First-principles data

r2SCAN+rVV10 run on dried non-crystalline SiO₂ featuring exposed, strained Si sites and free OH groups at an areal density of 1.4 nm⁻², SiH3Cl adsorbed, 1.45 nm² cell (remark: one patch of a glass that a learned potential made; the slab has a lower form) finished: μ_cell(after adsorption) − μ_cell(before adsorption), positive for the positive end outward = 0.01 e Å, zero-point vibrational energy correction to E_ads = 0.04 eV, ΔS_ads^harm at 250 °C, 1 bar = -143 J/(mol K)
r2SCAN+rVV10 run on amorphous Al2O3 with 7.2 OH per nm², PCl3 adsorbed, 1.11 nm² cell (remark: includes a surface proton's move; one patch of a glass that a learned potential made; the slab has a lower form) finished: μ_cell(after adsorption) − μ_cell(before adsorption), positive for the positive end outward = -0.25 e Å, zero-point vibrational energy correction to E_ads = 0.05 eV, ΔS_ads^harm at 250 °C, 1 bar = -169 J/(mol K)